{"compound": "FeAs2", "space_group": "Pnnm", "system": "(1 0 0) surface, 13.1 Å film", "method": "DFT (PBEsol)", "remark": "doubtful", "mean distance to the closest neighbouring atom [Å]": 2.300, "slab thickness between the outermost nuclei [Å]": 12.44, "minimum interatomic distance [Å]": 2.245}
{"compound": "Ge4Bi3SbTe10", "space_group": "Pm", "method": "optB88-vdW", "remark": "doubtful: it includes the strain energy of another functional's geometry", "excess enthalpy over a mechanical mixture of Cm Ge2Sb2Te5 and Cm Ge2Bi2Te5 [meV per atom]": 1.317}
{"compound": "In2AlAs3", "space_group": "I-4m2", "method": "GLLB-SC", "calculated lowest direct band-gap energy E_dir [eV]": 0.964}
{"compound": "shandite-type Ni3Sn2S2", "space_group": "R-3m", "method": "PET-OMat-S (machine-learned potential)", "formation energy per atom [eV/atom]": -0.40}
{"compound": "ordered In0.5Al1.5O3", "space_group": "R3", "system": "N-on-O substitution (N_O) (3-fold site), 4.17% N", "method": "revPBE", "total magnetic moment per cell [μ_B]": 1, "max. atomic spin moment m_s [μ_B]": 0.507}
{"compound": "PbS", "system": "(110) film, about 8 Å thick, with Sn for the outermost Pb", "method": "rev-vdW-DF2", "electron affinity χ [eV]": 4.03}
{"compound": "Ge3Si3N8", "space_group": "Pm", "system": "Se substituting for N (site 6 of 8), 1 in 16", "method": "DFT (PBE)", "unit-cell parameter a [Å]": 8.088, "unit-cell edge length b [Å]": 3.024, "cell parameter along the c axis [Å]": 7.792, "avg. dopant–NN distance (3 neighbors) [Å]": 2.431}
{"compound": "MoWIr2O8", "space_group": "P-1", "method": "DFT (PBE)", "density of states within about 0.4 eV of the Fermi energy [states/eV per atom]": 0.365, "spin polarization around the Fermi energy [%]": 41.45, "max. atomic spin moment m_s [μ_B]": 1.030}